Computed values

When ordered In₀.₅Al₀.₅Sb (R3m) is calculated with DFT (r2SCAN), the calculated widest gap near the Fermi level is 0.957 eV and the calculated gap between filled and empty levels is 0.957 eV.

We ran hybrid DFT (HSE06) on ZrCdP₂ (P3m1) and found that its calculated widest gap near the Fermi level is 0.386 eV and its calculated gap between filled and empty levels is 0.386 eV.

When indium substituting for zirconium in ordered Hf₀.₇₅Zr₀.₂₅O₂ (P-42m) (1 in every 4 substituted) is calculated with hybrid DFT (HSE06), the calculated widest gap near the Fermi level is 5.782 eV, the calculated gap between filled and empty levels is 0.000 eV, the net spin moment of the cell is 1 μB and the largest spin moment on one atom is 0.041 μB.

When a neutral Bi-on-Sb antisite (site 1 of 2) in GeBi2Sb2Te7 (P3m1) (36-atom cell) is calculated with HSE06@PBE, the calculated widest gap near the Fermi level is 0.485 eV and the calculated gap between filled and empty levels is 0.485 eV.

When silicon substituting for arsenic in ordered Al₀.₇₅In₀.₂₅As (P-43m) (1 in every 16 substituted) is calculated with DFT (PBEsol), the calculated widest gap near the Fermi level is 1.179 eV and the calculated gap between filled and empty levels is 0.000 eV.

We ran DFT (r2SCAN) on a neutral Sb vacancy in In3AsSb2 (Cm) (30-atom cell) and found that its calculated widest gap near the Fermi level is 0.465 eV and its calculated gap between filled and empty levels is 0.000 eV.

We ran DFT (PBE) on open-framework silicon (Si24) and found that its calculated widest gap near the Fermi level is 0.599 eV and its calculated gap between filled and empty levels is 0.599 eV. As measured, it has a band gap of 1.3 eV (open-framework Si24, quasidirect).

We ran DFT (r2SCAN) on gallium substituting for tin in ordered Sn₀.₂₅Si₀.₇₅C (P-43m) (1 in every 8 substituted) and found that its calculated widest gap near the Fermi level is 2.002 eV and its calculated gap between filled and empty levels is 0.000 eV.

We ran revPBE on cadmium substituting for lithium in Li₂CsCl₃ (Cmcm) (1 in every 8 substituted) and found that its calculated widest gap near the Fermi level is 3.054 eV and its calculated gap between filled and empty levels is 0.458 eV.

We ran DFT (PBEsol) on Al₂ScN₃ (Immm) and found that its calculated widest gap near the Fermi level is 1.260 eV and its calculated gap between filled and empty levels is 1.260 eV.

We ran DFT (r2SCAN) on the neutral lithium interstitial in Mg₂GeO₄ (magnesium orthogermanate) (P-3m1) (28-atom host supercell) and found that its calculated widest gap near the Fermi level is 3.751 eV and its calculated gap between filled and empty levels is 0.000 eV. Experimentally, Mg2GeO4 (spinel, Fd-3m) has an optical gap of 5.1 eV (film, spectroscopic ellipsometry).

When zinc blende aluminum phosphide (F-43m) is calculated with DFT (PBEsol), the calculated widest gap near the Fermi level is 1.449 eV and the calculated gap between filled and empty levels is 1.449 eV. Experiment gives it a band gap of 2.45 eV (300 K, indirect).

When zinc blende Si₀.₅Ge₀.₅ (F-43m) is calculated with DFT (LDA), the calculated widest gap near the Fermi level is 0.499 eV and the calculated gap between filled and empty levels is 0.499 eV. As measured, Si0.5Ge0.5 (alloy, amorphous) has an optical gap of 1.43 eV (film, hydrogenated a-Si,Ge:H, about 50 at.% Ge, magnetron sputtered, Tauc plot).

When gallium substituting for cadmium in ZnCd₂Cl₆ (P-3m1) (with 25% gallium) is calculated with DFT (r2SCAN), the calculated widest gap near the Fermi level is 2.185 eV and the calculated gap between filled and empty levels is 0.199 eV.

When GdLuO3 (P3m1) is calculated with hybrid DFT (HSE06), the calculated widest gap near the Fermi level is 5.843 eV, the calculated gap between filled and empty levels is 5.843 eV and the largest spin moment on one atom is 6.841 μB.

When neutral antisite hafnium on the tin sublattice (site 2 of 2) in Sn₃HfO₈ (Cmmm) (24-atom host supercell) is calculated with DFT (PBEsol), the calculated widest gap near the Fermi level is 1.950 eV and the calculated gap between filled and empty levels is 1.950 eV.